Relaxed structures from a DFT study of Sb at the coincidence interface of Mo(110) with Al-terminated α-Al2O3(0001)

They can include metastable forms and reference structures, such as a clean host or a free molecule. Learned potentials proposed many of the starting structures, and made any amorphous part.

A periodic cell (Al32Mo69O48Sb), relaxed in r2SCAN with the first 27 atoms held:
150
Lattice="6.3667 5.1451 0 -5.4572 7.7176 0 0.1768 0.0924 24.0714" pbc="T T T"
O 5.239 6.445 20.442
O 1.099 3.025 20.467
O 3.167 4.872 20.519
O 0.704 5.77 20.513
O -1.648 6.896 20.548
O 0.429 8.667 20.546
O -2.083 9.647 20.523
O 0.149 11.355 20.457
O -1.373 4.248 20.568
O 2.981 7.551 20.59
O -4.165 8.044 20.561
O 2.474 10.257 20.609
Al -0.515 2.808 21.089
Al 4.003 3.462 21.083
Al -3.272 6.664 21.111
Al 1.34 7.282 21.09
Mo -1.256 5.036 23.339
Mo 3.264 7.663 23.337
Mo 2.335 2.534 23.378
Mo 1.412 5.126 23.393
Mo -4.881 7.73 23.399
Mo 2.358 10.253 23.37
Mo 4.191 5.142 23.454
Mo -2.11 7.685 23.47
Mo -0.348 10.283 23.501
Mo 0.545 7.733 23.584
Mo -0.367 2.527 23.663
Mo 1.313 1.146 1.511
Mo 3.089 3.731 1.478
Mo -2.37 3.75 1.491
Mo 0.395 3.76 1.538
Mo -3.244 6.306 1.472
Mo -0.536 6.296 1.521
Mo 2.201 6.317 1.496
Mo -1.453 8.904 1.538
Mo 1.322 8.884 1.533
Mo 0.401 11.453 1.486
Mo 4.899 6.283 1.564
Mo -0.522 2.446 3.741
Mo 2.206 2.445 3.749
Mo -1.44 5.013 3.738
Mo 1.297 5.016 3.735
Mo 4.03 5.008 3.732
Mo -5.057 7.587 3.746
Mo -2.338 7.584 3.749
Mo 0.385 7.589 3.745
Mo -0.521 10.165 3.739
Mo 2.208 10.165 3.741
Mo 3.113 7.595 3.757
Mo 2.22 6.304 5.947
Mo 1.296 1.145 5.955
Mo -2.333 3.732 5.965
Mo 0.389 3.725 5.968
Mo 3.127 3.729 5.96
Mo -3.237 6.295 5.967
Mo -0.505 6.308 5.971
Mo 4.941 6.296 5.964
Mo -1.434 8.872 5.97
Mo 1.299 8.871 5.981
Mo 0.405 11.43 5.964
Mo 4.024 4.97 8.135
Mo -0.516 2.438 8.162
Mo 2.237 2.43 8.189
Mo -1.417 5.021 8.197
Mo 1.323 5.032 8.172
Mo -5.078 7.554 8.162
Mo -2.335 7.588 8.193
Mo 0.409 7.597 8.168
Mo 3.128 7.57 8.191
Mo -0.502 10.138 8.208
Mo 2.229 10.141 8.208
Mo 1.235 1.1 10.315
Mo 0.582 3.881 10.313
Mo 4.831 6.081 10.329
Mo 2.231 6.297 10.347
Mo -2.325 3.736 10.369
Mo -3.2 6.357 10.424
Mo -0.492 6.365 10.439
Mo 0.437 11.36 10.4
Mo 3.162 3.628 10.46
Mo -1.388 8.864 10.457
Mo 1.351 8.88 10.496
Sb -0.602 2.462 12.14
Mo 2.246 1.973 12.333
Mo -1.377 5.024 12.409
Mo 2.41 10.344 12.449
Al 2.89 7.711 12.919
Al 1.62 4.686 13.213
Al 6.086 5.129 13.283
Al -0.927 8.491 13.321
O 2.266 6.238 13.883
O 0.432 1.591 14.008
O 2.438 3.287 14.021
O -0.002 4.463 14.038
O -2.324 5.613 14.043
O -0.237 7.059 14.049
O 4.342 7.644 14.011
O -2.652 8.404 13.983
O 1.875 8.826 13.977
O 1.633 11.58 13.979
O 4.561 5.016 14.074
O -0.412 9.989 14.092
Al 4.047 3.52 14.933
Al -0.575 2.919 15.037
Al -3.24 6.843 14.966
Al 1.25 7.379 15.011
Al 1.915 1.818 15.333
Al -0.837 5.688 15.305
Al 3.775 6.231 15.273
Al 1.004 10.117 15.292
O 3.17 4.705 16.144
O -4.1 7.956 16.138
O 0.884 3.076 16.194
O -1.379 4.101 16.177
O 0.746 5.984 16.184
O 5.296 6.651 16.204
O -1.84 6.955 16.221
O 2.728 7.536 16.185
O 0.477 8.559 16.213
O -1.991 9.863 16.206
O 2.561 10.506 16.185
O 0.01 11.417 16.212
Al 1.607 4.602 17.062
Al 6.148 5.237 17.059
Al -1.132 8.47 17.092
Al 3.404 9.094 17.052
Al -0.459 2.844 17.609
Al 4.093 3.484 17.558
Al -3.19 6.687 17.589
Al 1.354 7.35 17.59
O 0.408 1.431 18.343
O 4.756 5.031 18.332
O 2.476 3.386 18.357
O 0.212 4.396 18.354
O -2.347 5.307 18.405
O 2.218 5.963 18.375
O -0.263 7.223 18.394
O 4.288 7.896 18.387
O -2.53 8.237 18.378
O 2.038 8.883 18.391
O -0.528 9.787 18.374
O 1.57 11.725 18.384
Al 1.909 1.767 19.392
Al -0.794 5.646 19.412
Al 3.76 6.288 19.384
Al 1 10.114 19.412
Al 1.65 4.525 19.631
Al 6.166 5.151 19.636
Al -1.105 8.386 19.678
Al 3.472 9.051 19.677

A slab (Al32Mo69O48Sb), relaxed in r2SCAN with the first 27 atoms held:
150
Lattice="6.3667 5.1451 0 -5.4572 7.7176 0 0 0 35.6" pbc="T T F"
O 1.099 3.025 13.116
O 5.239 6.445 13.091
O 0.149 11.355 13.106
O -1.373 4.248 13.217
O 3.167 4.872 13.168
O 0.704 5.77 13.162
O -1.648 6.896 13.197
O 2.981 7.551 13.239
O -4.165 8.044 13.21
O 0.429 8.667 13.195
O -2.083 9.647 13.171
O 2.474 10.257 13.258
Al -0.515 2.808 13.738
Al 4.003 3.462 13.732
Al 1.34 7.282 13.739
Al -3.272 6.664 13.76
Mo 2.335 2.534 16.026
Mo -1.256 5.036 15.988
Mo 1.412 5.126 16.042
Mo -4.881 7.73 16.048
Mo 3.264 7.663 15.986
Mo 2.358 10.253 16.019
Mo 4.191 5.142 16.103
Mo -2.11 7.685 16.119
Mo 0.545 7.733 16.233
Mo -0.348 10.283 16.15
Mo -0.367 2.527 16.312
Al 1.685 4.624 6.51
Al 6.235 5.263 6.5
Al -1.047 8.481 6.503
Al 3.499 9.127 6.513
O 2.569 3.195 6.646
O 0.497 1.674 6.664
O 0.028 4.401 6.686
O 4.578 5.042 6.675
O -2.232 5.535 6.676
O 2.314 6.181 6.669
O -0.164 7.057 6.665
O 4.385 7.702 6.652
O -2.702 8.254 6.683
O 1.844 8.899 6.693
O -0.41 10.032 6.669
O 1.659 11.553 6.659
Al 4.071 3.538 7.548
Al -0.478 2.894 7.553
Al -3.207 6.753 7.562
Al 1.34 7.395 7.565
Al 1.954 1.799 7.813
Al -0.776 5.657 7.825
Al 3.773 6.303 7.813
Al 1.044 10.157 7.825
O 0.932 3.06 8.834
O -1.36 4.055 8.811
O 3.187 4.698 8.788
O 0.764 5.971 8.831
O 5.309 6.617 8.82
O -4.088 7.906 8.801
O 0.462 8.55 8.822
O -1.965 9.823 8.826
O 2.582 10.464 8.842
O 0.022 11.415 8.839
O -1.8 6.913 8.855
O 2.75 7.563 8.852
Al 1.613 4.587 9.694
Al 6.155 5.235 9.693
Al -1.126 8.442 9.715
Al 3.43 9.084 9.72
Al -0.458 2.836 10.157
Al 4.092 3.468 10.152
Al -3.196 6.685 10.169
Al 1.35 7.338 10.168
O 0.399 1.43 10.992
O 2.493 3.373 11.015
O 0.218 4.381 11.002
O 4.761 5.015 10.981
O 2.218 5.961 11.027
O -0.249 7.217 11.049
O 4.309 7.889 11.043
O -2.524 8.224 11.027
O -0.529 9.782 11.023
O 1.581 11.708 11.044
O -2.349 5.306 11.06
O 2.038 8.868 11.052
Al 1.915 1.78 11.989
Al -0.788 5.644 12.014
Al 3.77 6.29 11.987
Al 1.005 10.122 12.015
Al 1.652 4.528 12.254
Al 6.171 5.154 12.259
Al -1.102 8.386 12.297
Al 3.473 9.05 12.308
Mo 1.487 1.246 18.244
Mo -2.199 3.847 18.227
Mo 3.264 3.836 18.205
Mo -3.074 6.403 18.2
Mo 2.374 6.414 18.225
Mo 0.57 11.552 18.22
Mo 0.567 3.859 18.263
Mo -0.364 6.394 18.252
Mo 5.075 6.386 18.287
Mo -1.284 9.001 18.265
Mo 1.491 8.982 18.256
Mo -0.354 2.551 20.48
Mo 2.374 2.551 20.483
Mo -1.272 5.121 20.468
Mo 1.464 5.119 20.478
Mo 4.19 5.122 20.474
Mo -4.892 7.695 20.475
Mo -2.17 7.694 20.487
Mo 0.555 7.696 20.486
Mo 3.281 7.703 20.484
Mo -0.356 10.277 20.47
Mo 2.377 10.275 20.475
Mo 1.462 1.27 22.708
Mo -2.172 3.836 22.703
Mo 0.558 3.843 22.711
Mo 3.295 3.838 22.716
Mo -3.076 6.413 22.704
Mo -0.348 6.418 22.709
Mo 2.372 6.406 22.706
Mo 5.107 6.41 22.701
Mo -1.277 8.987 22.718
Mo 1.456 8.983 22.71
Mo 0.563 11.547 22.701
Mo -0.342 2.554 24.948
Mo -1.255 5.122 24.937
Mo 1.482 5.141 24.941
Mo 4.207 5.126 24.89
Mo -4.908 7.689 24.929
Mo -2.159 7.726 24.945
Mo 0.541 7.705 24.912
Mo 3.276 7.676 24.931
Mo 2.377 10.267 24.921
Mo 2.369 2.562 24.959
Mo -0.348 10.263 24.96
Mo 3.371 3.886 27.094
Mo -0.383 6.399 27.116
Mo 2.383 6.409 27.058
Mo 5.116 6.436 27.133
Mo -1.303 8.971 27.146
Mo 1.48 8.986 27.127
Mo 0.556 11.58 27.107
Mo 1.444 1.217 27.15
Mo -2.183 3.817 27.151
Mo 0.591 3.842 27.227
Mo -3.122 6.421 27.169
Mo 2.465 10.233 29.025
Mo -0.48 2.67 29.117
Mo -1.346 5.053 29.096
Sb 2.315 2.704 29.344

A slab (Al32Mo70O48Sb), relaxed in r2SCAN with the first 27 atoms held:
151
Lattice="6.3667 5.1451 0 -5.4572 7.7176 0 0 0 35.6" pbc="T T F"
O 1.099 3.025 13.116
O 5.239 6.445 13.091
O 0.149 11.355 13.106
O -1.373 4.248 13.217
O 3.167 4.872 13.168
O 0.704 5.77 13.162
O -1.648 6.896 13.197
O 2.981 7.551 13.239
O -4.165 8.044 13.21
O 0.429 8.667 13.195
O -2.083 9.647 13.171
O 2.474 10.257 13.258
Al -0.515 2.808 13.738
Al 4.003 3.462 13.732
Al 1.34 7.282 13.739
Al -3.272 6.664 13.76
Mo 2.335 2.534 16.026
Mo -1.256 5.036 15.988
Mo 1.412 5.126 16.042
Mo -4.881 7.73 16.048
Mo 3.264 7.663 15.986
Mo 2.358 10.253 16.019
Mo 4.191 5.142 16.103
Mo -2.11 7.685 16.119
Mo 0.545 7.733 16.233
Mo -0.348 10.283 16.15
Mo -0.367 2.527 16.312
Al 1.684 4.624 6.509
Al 6.235 5.263 6.5
Al -1.047 8.48 6.504
Al 3.499 9.127 6.514
O 2.569 3.195 6.647
O 0.497 1.674 6.664
O 0.028 4.401 6.686
O 4.578 5.042 6.676
O -2.232 5.534 6.677
O 2.314 6.18 6.67
O -0.163 7.057 6.666
O 4.385 7.701 6.653
O -2.702 8.253 6.684
O 1.844 8.899 6.694
O -0.41 10.032 6.67
O 1.659 11.553 6.66
Al 4.071 3.538 7.548
Al -0.478 2.894 7.554
Al -3.207 6.752 7.563
Al 1.34 7.395 7.566
Al 1.954 1.799 7.815
Al -0.776 5.657 7.826
Al 3.773 6.303 7.814
Al 1.044 10.157 7.827
O 0.932 3.06 8.835
O -1.36 4.055 8.812
O 3.188 4.697 8.79
O 0.764 5.971 8.832
O 5.309 6.617 8.821
O -4.087 7.906 8.802
O 0.462 8.55 8.823
O -1.965 9.822 8.826
O 2.582 10.464 8.843
O 0.023 11.415 8.839
O -1.8 6.912 8.856
O 2.75 7.562 8.853
Al 1.613 4.587 9.694
Al 6.155 5.234 9.694
Al -1.126 8.442 9.715
Al 3.43 9.084 9.721
Al -0.458 2.836 10.157
Al 4.092 3.468 10.153
Al -3.196 6.685 10.17
Al 1.35 7.337 10.169
O 0.399 1.43 10.993
O 2.493 3.373 11.016
O 0.218 4.381 11.003
O 4.761 5.015 10.982
O 2.218 5.961 11.028
O 4.309 7.889 11.043
O -2.524 8.224 11.028
O -0.529 9.782 11.024
O 1.581 11.708 11.044
O -2.349 5.306 11.061
O -0.249 7.217 11.05
O 2.038 8.868 11.052
Al 1.915 1.78 11.99
Al -0.787 5.644 12.014
Al 3.771 6.29 11.988
Al 1.005 10.122 12.015
Al 1.652 4.528 12.254
Al 6.171 5.154 12.259
Al -1.102 8.386 12.298
Al 3.474 9.05 12.308
Mo 1.483 1.242 18.242
Mo -2.205 3.844 18.224
Mo 3.258 3.831 18.204
Mo -3.079 6.401 18.201
Mo 2.369 6.41 18.226
Mo 0.566 11.55 18.218
Mo 0.56 3.855 18.264
Mo -0.369 6.392 18.252
Mo 5.07 6.382 18.288
Mo -1.285 9 18.265
Mo 1.489 8.979 18.256
Mo -0.363 2.549 20.478
Mo 2.364 2.545 20.484
Mo -1.28 5.118 20.471
Mo 1.458 5.118 20.476
Mo 4.185 5.116 20.477
Mo -4.903 7.689 20.48
Mo -2.183 7.687 20.485
Mo 0.548 7.69 20.486
Mo 3.275 7.697 20.487
Mo -0.365 10.267 20.465
Mo 2.366 10.269 20.476
Mo 1.445 1.26 22.698
Mo -2.185 3.829 22.707
Mo 0.539 3.839 22.704
Mo 3.285 3.836 22.705
Mo -3.085 6.404 22.705
Mo -0.36 6.408 22.705
Mo 2.364 6.402 22.706
Mo 5.088 6.401 22.71
Mo -1.285 8.979 22.711
Mo 1.449 8.98 22.712
Mo 0.557 11.542 22.712
Mo -0.363 2.545 24.939
Mo 2.356 2.566 24.915
Mo -1.278 5.125 24.936
Mo 1.468 5.143 24.935
Mo 4.189 5.109 24.916
Mo -4.929 7.668 24.913
Mo -2.182 7.707 24.93
Mo 0.546 7.693 24.913
Mo -0.377 10.25 24.948
Mo 3.271 7.672 24.956
Mo 2.366 10.261 24.957
Mo 1.467 1.264 27.115
Mo 3.253 3.829 27.148
Mo -0.401 6.417 27.128
Mo 2.376 6.413 27.078
Mo -1.266 8.987 27.1
Mo 1.462 8.978 27.142
Mo 0.52 11.517 27.14
Mo -2.162 3.819 27.181
Mo 0.568 3.881 27.173
Mo -3.105 6.408 27.193
Mo 5.105 6.378 27.171
Mo 2.224 2.44 29.069
Mo -0.308 2.63 29.103
Mo -1.314 5.109 29.127
Mo 2.544 10.162 29.126
Sb -4.805 7.598 29.487

A slab (Al32Mo69O48Sb), relaxed in r2SCAN with the first 27 atoms held:
150
Lattice="6.3667 5.1451 0 -5.4572 7.7176 0 0 0 35.6" pbc="T T F"
O 1.099 3.025 13.116
O 5.239 6.445 13.091
O 0.149 11.355 13.106
O -1.373 4.248 13.217
O 3.167 4.872 13.168
O 0.704 5.77 13.162
O -1.648 6.896 13.197
O 2.981 7.551 13.239
O -4.165 8.044 13.21
O 0.429 8.667 13.195
O -2.083 9.647 13.171
O 2.474 10.257 13.258
Al -0.515 2.808 13.738
Al 4.003 3.462 13.732
Al 1.34 7.282 13.739
Al -3.272 6.664 13.76
Mo 2.335 2.534 16.026
Mo -1.256 5.036 15.988
Mo 1.412 5.126 16.042
Mo -4.881 7.73 16.048
Mo 3.264 7.663 15.986
Mo 2.358 10.253 16.019
Mo 4.191 5.142 16.103
Mo -2.11 7.685 16.119
Mo 0.545 7.733 16.233
Mo -0.348 10.283 16.15
Mo -0.367 2.527 16.312
Al 1.685 4.624 6.51
Al 6.234 5.264 6.499
Al -1.048 8.481 6.503
Al 3.499 9.127 6.513
O 2.569 3.195 6.646
O 0.497 1.675 6.664
O 0.028 4.401 6.686
O 4.578 5.042 6.675
O -2.232 5.535 6.676
O 2.314 6.182 6.669
O -0.164 7.058 6.665
O 4.385 7.702 6.652
O -2.702 8.254 6.683
O 1.845 8.9 6.694
O -0.41 10.032 6.669
O 1.659 11.554 6.659
Al 4.071 3.538 7.548
Al -0.478 2.895 7.553
Al -3.207 6.753 7.562
Al 1.34 7.396 7.565
Al 1.954 1.799 7.814
Al -0.776 5.657 7.825
Al 3.773 6.303 7.813
Al 1.044 10.157 7.826
O 0.932 3.06 8.835
O -1.36 4.055 8.81
O 3.187 4.698 8.788
O 0.764 5.972 8.831
O 5.309 6.617 8.82
O -4.087 7.907 8.801
O 0.462 8.551 8.822
O -1.966 9.823 8.826
O 2.582 10.465 8.842
O 0.022 11.415 8.839
O -1.8 6.913 8.855
O 2.75 7.563 8.852
Al 1.613 4.588 9.694
Al 6.155 5.234 9.693
Al -1.126 8.442 9.714
Al 3.43 9.085 9.72
Al -0.458 2.836 10.157
Al 4.092 3.468 10.153
Al -3.196 6.686 10.169
Al 1.35 7.338 10.168
O 0.399 1.43 10.992
O 2.493 3.373 11.015
O 0.218 4.381 11.002
O 4.761 5.015 10.982
O 2.218 5.961 11.027
O -0.249 7.217 11.049
O 4.309 7.89 11.043
O -2.524 8.224 11.027
O -0.528 9.782 11.023
O 1.581 11.709 11.043
O -2.349 5.307 11.06
O 2.039 8.868 11.052
Al 1.914 1.779 11.99
Al -0.788 5.644 12.015
Al 3.77 6.29 11.988
Al 1.005 10.122 12.015
Al 1.652 4.527 12.254
Al 6.17 5.154 12.259
Al -1.102 8.386 12.297
Al 3.474 9.05 12.307
Mo 1.483 1.239 18.242
Mo -2.205 3.842 18.225
Mo 3.257 3.829 18.207
Mo -3.077 6.399 18.199
Mo 2.37 6.407 18.225
Mo 0.566 11.546 18.219
Mo 0.561 3.852 18.263
Mo -0.367 6.389 18.251
Mo 5.071 6.378 18.285
Mo -1.286 8.998 18.265
Mo 1.489 8.977 18.255
Mo -0.359 2.543 20.48
Mo 2.365 2.541 20.486
Mo -1.277 5.112 20.465
Mo 1.46 5.113 20.48
Mo 4.189 5.109 20.474
Mo -4.9 7.684 20.483
Mo -2.181 7.682 20.485
Mo 0.548 7.688 20.479
Mo 3.278 7.691 20.481
Mo -0.364 10.264 20.468
Mo 2.369 10.264 20.478
Mo 1.445 1.252 22.705
Mo -2.174 3.825 22.709
Mo 0.541 3.827 22.712
Mo 3.285 3.828 22.711
Mo -3.08 6.398 22.704
Mo -0.357 6.401 22.707
Mo 2.365 6.388 22.694
Mo 5.09 6.393 22.711
Mo -1.289 8.976 22.712
Mo 1.454 8.971 22.706
Mo 0.556 11.54 22.712
Mo 2.346 2.558 24.949
Mo -1.274 5.11 24.941
Mo 1.466 5.126 24.935
Mo 4.19 5.101 24.91
Mo -4.912 7.665 24.931
Mo -2.173 7.704 24.922
Mo 0.541 7.687 24.876
Mo 3.268 7.659 24.934
Mo 2.381 10.259 24.933
Mo -0.366 2.547 24.954
Mo -0.361 10.258 24.955
Mo 3.221 3.811 27.141
Mo 2.36 6.379 27.067
Mo 5.122 6.375 27.138
Mo -0.332 6.464 27.076
Mo -1.266 8.971 27.115
Mo 1.44 8.953 27.096
Mo 1.465 1.228 27.158
Mo -2.261 3.751 27.159
Mo 0.49 3.875 27.229
Mo -3.069 6.374 27.191
Mo 0.582 11.544 27.168
Mo 2.266 10.202 28.957
Mo -0.207 2.493 29.124
Mo 2.205 2.46 29.068
Sb -1.211 5.184 29.384

A slab (Al32Mo69O48Sb), relaxed in r2SCAN with the first 27 atoms held:
150
Lattice="6.3667 5.1451 0 -5.4572 7.7176 0 0 0 35.6" pbc="T T F"
O 1.099 3.025 13.116
O 5.239 6.445 13.091
O 0.149 11.355 13.106
O -1.373 4.248 13.217
O 3.167 4.872 13.168
O 0.704 5.77 13.162
O -1.648 6.896 13.197
O 2.981 7.551 13.239
O -4.165 8.044 13.21
O 0.429 8.667 13.195
O -2.083 9.647 13.171
O 2.474 10.257 13.258
Al -0.515 2.808 13.738
Al 4.003 3.462 13.732
Al 1.34 7.282 13.739
Al -3.272 6.664 13.76
Mo 2.335 2.534 16.026
Mo -1.256 5.036 15.988
Mo 1.412 5.126 16.042
Mo -4.881 7.73 16.048
Mo 3.264 7.663 15.986
Mo 2.358 10.253 16.019
Mo 4.191 5.142 16.103
Mo -2.11 7.685 16.119
Mo 0.545 7.733 16.233
Mo -0.348 10.283 16.15
Mo -0.367 2.527 16.312
Al 1.684 4.624 6.509
Al 6.235 5.263 6.5
Al -1.047 8.481 6.503
Al 3.499 9.127 6.513
O 2.569 3.195 6.646
O 0.497 1.674 6.663
O 0.028 4.401 6.686
O 4.578 5.042 6.675
O -2.232 5.535 6.676
O 2.314 6.181 6.669
O -0.164 7.057 6.665
O 4.385 7.702 6.652
O -2.702 8.254 6.683
O 1.844 8.899 6.693
O -0.41 10.032 6.669
O 1.659 11.553 6.659
Al 4.071 3.538 7.547
Al -0.478 2.894 7.553
Al -3.207 6.753 7.562
Al 1.34 7.395 7.565
Al 1.954 1.799 7.813
Al -0.776 5.657 7.825
Al 3.773 6.303 7.813
Al 1.044 10.157 7.825
O 0.932 3.06 8.834
O -1.36 4.055 8.81
O 3.187 4.698 8.788
O 0.764 5.971 8.831
O 5.309 6.617 8.82
O -4.088 7.906 8.801
O 0.462 8.55 8.822
O -1.965 9.823 8.825
O 2.582 10.464 8.842
O 0.022 11.415 8.838
O -1.8 6.913 8.855
O 2.75 7.563 8.852
Al 1.613 4.587 9.694
Al 6.155 5.235 9.693
Al -1.126 8.442 9.714
Al 3.429 9.084 9.72
Al -0.458 2.836 10.156
Al 4.092 3.468 10.152
Al -3.196 6.685 10.169
Al 1.35 7.338 10.168
O 0.399 1.43 10.992
O 2.493 3.373 11.015
O 0.218 4.382 11.002
O 4.761 5.015 10.981
O 2.218 5.961 11.027
O -0.249 7.217 11.049
O 4.309 7.889 11.042
O -2.524 8.224 11.027
O -0.529 9.782 11.023
O 1.581 11.708 11.044
O -2.349 5.306 11.06
O 2.038 8.868 11.052
Al 1.915 1.78 11.989
Al -0.787 5.644 12.014
Al 3.771 6.29 11.987
Al 1.005 10.122 12.015
Al 1.652 4.528 12.254
Al 6.171 5.154 12.259
Al -1.101 8.386 12.297
Al 3.473 9.05 12.307
Mo 1.484 1.243 18.241
Mo -2.201 3.845 18.226
Mo 3.259 3.83 18.207
Mo -3.073 6.403 18.201
Mo 2.372 6.41 18.226
Mo 0.569 11.548 18.219
Mo 0.564 3.856 18.262
Mo -0.364 6.392 18.251
Mo 5.072 6.38 18.287
Mo -1.281 9.001 18.265
Mo 1.493 8.981 18.255
Mo -0.349 2.545 20.48
Mo 2.38 2.546 20.482
Mo -1.274 5.115 20.465
Mo 1.466 5.117 20.476
Mo 4.195 5.117 20.475
Mo -4.896 7.691 20.48
Mo -2.181 7.688 20.481
Mo 0.55 7.691 20.488
Mo 3.281 7.695 20.483
Mo -0.359 10.269 20.467
Mo 2.37 10.268 20.477
Mo 1.456 1.247 22.709
Mo -2.18 3.834 22.704
Mo 0.553 3.832 22.7
Mo 3.288 3.828 22.709
Mo -3.072 6.411 22.695
Mo -0.349 6.417 22.7
Mo 2.38 6.398 22.706
Mo 5.092 6.396 22.7
Mo -1.276 8.988 22.727
Mo 1.455 8.984 22.705
Mo 0.567 11.543 22.709
Mo -0.353 2.55 24.917
Mo -1.267 5.126 24.916
Mo 1.469 5.143 24.929
Mo 4.21 5.094 24.912
Mo -4.911 7.672 24.907
Mo -2.159 7.714 24.939
Mo 0.554 7.692 24.906
Mo 3.26 7.683 24.921
Mo 2.359 2.557 24.966
Mo -0.346 10.256 24.977
Mo 2.365 10.274 24.95
Mo -2.173 3.805 27.128
Mo 0.545 3.878 27.15
Mo -0.369 6.415 27.11
Mo 2.355 6.417 27.06
Mo 5.094 6.484 27.086
Mo 1.533 8.929 27.141
Mo -1.245 8.974 27.126
Mo 1.465 1.221 27.193
Mo 3.165 3.793 27.164
Mo -3.051 6.41 27.187
Sb 0.505 11.593 27.579
Mo 2.135 2.535 29.084
Mo -0.342 2.616 29.09
Mo -1.32 5.07 29.107
Mo 2.615 10.143 29.097
